formula  space group  case  lab value  method  remark  result
monoclinic HgZn15Ga2Al2S16Cl12  P2, No. 3  -  -  HSE06 hybrid DFT  -  computed bandgap 2.56 eV
hexagonal ZrNiSn(30-32)  P-62m, No. 189  nonmagnetic calculation  -  r2SCAN meta-GGA  -  E_surf 1.40 J/m²
MgCrPt2  P4/mmm  -  -  r2SCAN meta-GGA  -  maximum local magnetic moment 3.46 Bohr magnetons; Js 0.00 T; absolute spin polarisation at the Fermi level 0.00 %; energy change from FM to the most stable non-FM ordering -57 meV per magnetic atom
trigonal Sb4SiTe7  P-3m1, No. 164  -  -  r²SCAN+D4  -  shear modulus 22 GPa; elastic modulus 52 GPa
face-centered cubic Co(110)  -  -  Co (Fm-3m): mean surface energy 2.282 J/m² (high temperature, near melting point)  r2SCAN meta-GGA  -  E_surf 2.75 J/m²
triclinic LaY3Hf2Ta2N10  P1, No. 1  -  -  r2SCAN meta-GGA  -  mass density 7.90 g/cm3; energy relative to competing phases 56 meV/atom; atomization energy per atom 6.84 eV atom⁻¹
YMgScO4  Pnma  -  -  HSE06 hybrid DFT  -  computed bandgap 4.80 eV
tetragonal Cs2InAlO4  I-4, No. 82  -  -  HSE06 hybrid DFT  -  computed lowest direct bandgap 4.53 eV; computed SOC-corrected band gap 4.51 eV
cubic HfNi8InGa6  Pm-3m, No. 221  -  -  r²SCAN+rVV10  -  shear modulus 52 GPa; elastic modulus 141 GPa
orthorhombic Ta3WNi2  Fmm2, No. 42  -  -  r2SCAN meta-GGA  -  net magnetic moment μ 0.00 Bohr magnetons per atom
triclinic Li3Cu(SO4)2·2H2O  P1, No. 1  -  -  r2SCAN meta-GGA  -  E_f -1.54 eV atom⁻¹
cubic Ti4C3N  Pm-3m, No. 221  -  -  r2SCAN meta-GGA  -  surface energy γ of the lowest-energy face in its most stable termination 1.61 J/m²; work function Φ for the most stable facet and termination 3.62 eV
Sr2Al2C2O  R-3m  -  -  HSE06 hybrid DFT  -  computed lowest direct bandgap 2.21 eV
orthorhombic C3F4(210)  Pbcn, No. 60  -  -  r²SCAN+rVV10  -  E_surf 0.17 J/m²
tetragonal Nb5GaAs2  I4/mcm, No. 140  O_i  -  r2SCAN meta-GGA  in a cell of 16 atoms  O binding energy (one added atom) 2.06 eV; ΔV on adding one O atom 13.2 Å3
rhombohedral Th3Mg4Sn2As8  R-3m, No. 166  -  -  r²SCAN+rVV10  -  mass density 6.55 g/cm3; atomization energy per atom 4.29 eV atom⁻¹; density of states at the Fermi energy 0.096 per eV per atom